Computed values

With r2SCAN, we obtain for SnIn₂ZnO₆ (space group R3, #146) a mh* (ab plane) of 3.8 mₑ and a hole effective mass along c of 4.6 mₑ.
Calculations on Ti3PtO (space group Cmcm) with r2SCAN yield a small-sphere absorption in water over the 400–700 nm range of 15 μm²/μm³ and a small-sphere absorption in water over the 700–1350 nm range of 4.2 μm²/μm³.
Calculations on AlMn₃Hf₂ (space group P6₃/mmc, #194) with r2SCAN yield a mean atomic volume of 16.2 Å3/atom.
Calculations on Y2MgCu3Ge4 (space group P-4m2) with r2SCAN yield an Y 4d partial density of states at the Fermi level per eV per Y atom of 0.37, a Cu 3d partial density of states at the Fermi level per eV per Cu atom of 0.11, a Ge 4s partial density of states at the Fermi level per eV per Ge atom of 0.045 and a Ge 4p partial density of states at the Fermi level per eV per Ge atom of 0.28.
Calculations on Zr3Ti (space group Imm2) with r2SCAN yield a ħω_p (intraband, unscreened) of 3.70 eV, a lowest unscreened intraband plasma energy over electric-field directions of 3.50 eV, an energy of the lowest plasmon mode of 9.56 eV, a −ε1/ε2 at 633 nm of 0.12, an opaque-surface solar absorptance α_sol of 37 % and a visible transmittance T_vis at a film thickness of 10 nm of 16 %.
Calculations on Mo₂WTa₈ (space group C2/m, #12) with r2SCAN yield a small-sphere absorption in water over the 400–700 nm range of 13 μm²/μm³ and a small-sphere absorption in water over the 700–1350 nm range of 5.1 μm²/μm³.
With r2SCAN, we obtain for Al₃Rh₂Y (space group P6/mmm, #191) a plasma frequency ωp of 4.76 eV, a Fermi velocity vF (rms) of 5.07 ×10⁵ m/s, a product of resistivity and mean free path of 12.3 ×10⁻¹⁶ Ω m², a ħω_p,min of 3.81 eV, a largest principal value of ωp of 6.23 eV and a product of resistivity and electron mean free path along the most favourable axis of 8.29 ×10⁻¹⁶ Ω m².
Calculations on Fe₅VP₆O₂₄ (space group P1, #1) with r2SCAN+U yield a spacing between the uppermost valence band and the next one of like spin of 1.09 eV and a magnitude of the VBM offset between spin channels of 0.41 eV.
With r2SCAN+U, we obtain for MnOF (space group R3̄m, #166) an O NQCC (absolute value) of 2.70 MHz, a position of the highest-frequency peak in the oxygen NQR spectrum of 0.809 MHz, an electric field gradient Vzz at F of 7.09 ×10²¹ V/m² and an EFG asymmetry (F) of 0.00.
Calculations on thorium nitride bromide (space group P4/nmm, #129) with r2SCAN+rVV10 yield an avg. Bader vol. (Th) of 19.9 Å^3, an avg. Bader vol. (N) of 13.3 Å^3 and an avg. Bader vol. (Br) of 30.4 Å^3.
Calculations on Zn₄Pt₃MgCa₂ (space group P4̄m2, #115) with r2SCAN yield a shortest Pt–Zn bond length of 2.50 Å, a shortest Mg–Zn bond length of 2.64 Å and a shortest Ca–Pt bond length of 3.04 Å.
With r2SCAN, we obtain for Nb₂CaF₁₁ (space group Ibam, #72) a μ_Nb of 0.24 μ_B.